DFT results

1. (2×1)-reconstructed Ge(100) surface with each dimer atom capped by a single Br, etch step (*Ge)2(*GeBr)GeBr + HF(g) → (*Ge)2(*GeBr)GeF + HBr(g) (HF replacing Br), 1.28 nm² cell: r2SCAN+rVV10 r(Ge–F) (newly formed bond, product) 1.75 Å